PBEsol run on SnOsNbLi in No. 216 finished: directionally averaged hole effective mass (harmonic mean) = 0.486 mₑ, G_VRH = 80.38 GPa, modulus of elasticity (Hill average) = 210.0 GPa, second-order elastic constant C11 = 252.4 GPa, second-order elastic constant C12 = 144.5 GPa
r2SCAN+D4 run on Cd5SSe2Te2 in No. 8 finished: directionally averaged hole effective mass (harmonic mean) = 0.241 mₑ
r2SCAN+D3(BJ) run on KCs3H4S2Se2 in No. 1 finished: directionally averaged hole effective mass (harmonic mean) = 1.145 mₑ
MS-B86bl run on KAsSeO6 in No. 149 (remark: doubtful) finished: directionally averaged hole effective mass (harmonic mean) = 4.579 mₑ